Within r2SCAN meta-GGA, VMo2Cr6 [C2/m] is found to have a formation energy from the elements of 0.07 eV atom⁻¹.
CeVSbO6 [#163] was studied in r2SCAN+U, where its B/G equals 2.78, its vl equals 6.48 km s⁻¹, its transverse sound velocity equals 3.20 km s⁻¹, its average acoustic velocity equals 3.59 km s⁻¹, its Debye temperature equals 457 K and its minimal lattice thermal conductivity (k_min) equals 1.3 W/m·K.